GeSc2Se4, sheet, in-plane strain: +1.5%, biaxial by rev-vdW-DF2 (remark: doubtful) => electron affinity (EA) 5.15 eV